When a (10-10) film of CdSe (about 15 Å thick) is calculated with PBE0@PBE, the calculated min. direct gap is 2.475 eV.
When a two-dimensional crystal of CdI2-type HfS2 (N = 2 layers) is calculated with optB86b-vdW, the cleavage energy Ecl is 0.38 J/m2.
When trigonal ordered Cd0.5Zn0.5O (P3m1) is calculated with DFT-PBEsol, the a is 3.369 Å, the lattice parameter c is 5.615 Å, the density is 6.311 g/cm^3, the mean nearest-neighbour distance is 2.012 Å and the minimum nearest-neighbour distance is 1.935 Å.
When tetragonal Nb2CN (P4/mmm) is calculated with DFT-PBEsol, the a is 3.118 Å, the lattice parameter c is 4.420 Å, the density is 8.187 g/cm^3, the mean nearest-neighbour distance is 2.205 Å and the minimum nearest-neighbour distance is 2.205 Å.
We ran DFT (LDA) on Ta_Li[0] in LiNbO3-type LiTaO3 (40-atom host supercell, chemical potentials taken from the elemental phases) (remark: doubtful: it includes the strain energy of another functional's geometry) and found that its formation energy is 3.46 eV.
We ran DFT-PBEsol on rhombohedral CrZnTe2 (R-3m) (remark: not the ground state) and found that its a is 3.931 Å, its lattice parameter c is 19.90 Å, its density is 6.971 g/cm^3, its mean nearest-neighbour distance is 2.777 Å and its minimum nearest-neighbour distance is 2.742 Å.
When Al_Sc[0] in trigonal In2ScAlO4 (P-3m1) (32 atoms per supercell) is calculated with DFT-PBE, the average nearest-neighbor outward relaxation at the defect site is -0.123 Å and the maximum atomic displacement in the host lattice is 0.124 Å.
We ran DFT-PBEsol on a two-dimensional crystal of monoclinic ordered ScSbSe0.5Te2.5 (Cm) (1L) (remark: doubtful) and found that its ionisation energy is 5.00 eV.
We ran DFT-PBEsol on PtPdGeSi (P21/m) and found that its density of states N(E) averaged over approximately EF ± 0.2 eV is 0.284 states/eV per atom.
We ran DFT-PBE on V_Ge[0] in B20 RuGe (P2_13) (Ge-rich limit, 32-atom supercell) and found that its formation energy is 2.41 eV.
When S substituting for I (site 2 of 2) in Cs2SnBr3I3 (Fmm2) (16.7% S) is calculated with DFT-PBE, the total spin magnetic moment of the cell is 1 μB and the largest single-site spin moment (m_max) is 0.341 μB.
We ran DFT-PBEsol on orthorhombic ordered Ta0.75Nb0.25C (Cmmm) and found that its density of states N(E) averaged over approximately EF ± 0.4 eV is 0.321 states/eV per atom.